Computed values

Crystal & Space group & Case & Functional & Calculated lowest direct bandgap [eV] \\
\hline
aluminum antimonate (AlSbO$_4$) & Cmmm & with the lattice vectors of AlAsO$_4$ & HSE06 & 5.489 \\